DFT results

formula, system, theory, remark, "E_B(Si 2p3/2) (E_F = 0, calibrated to one experimental line) [eV]"
Ru(0001) with one fcc-bound H atom per top-layer Ru atom, "Si atom (in C8H22N2Si; bonded to H and 2 N, and to 2 Ru of the surface) of reacted SiH2(NHtBu)2 (turned into C8H23N2Si (with H from the slab, on Ru)), θ = 0.63 nm⁻²", r²SCAN ΔSCF on r²SCAN+rVV10 geometries, "its lab check passed, but had no case like this; other products may be lower", 101.26